First-principles data

## Cd4SnS5 in I4/mmm
HSE results
density of states N(E) averaged over approximately EF ± 0.2 eV: 0.060 states/eV per atom

## Ni5Ge in C2/m, +1% biaxial strain in the (100) plane
GGA-PBEsol results
density of states N(E) averaged over approximately EF ± 0.2 eV: 1.336 states/eV per atom
degree of spin polarisation around EF: -20.16 %
highest spin magnetic moment among all atomic sites: 0.152 Bohr magnetons
energy relative to the unstrained structure: 2.431 meV atom⁻¹
average in-plane stress (tensile positive): 3.660 GPa

## Ti2Fe3Al in P4/mmm, +1% uniaxial strain along [001]
optB88-vdW results
density of states N(E) averaged over approximately EF ± 0.2 eV: 0.898 states/eV per atom

## PtNb2S6 in C2/m, biaxially strained by +1.2% in the (001) plane
GFN1-xTB (tight binding) results
density of states N(E) averaged over approximately EF ± 0.2 eV: 0.244 states/eV per atom